Computed values

AgAu4Ni (P4/mmm, tetragonal) was studied in HSE06 hybrid DFT, where its calculated band gap equals 0.0 eV.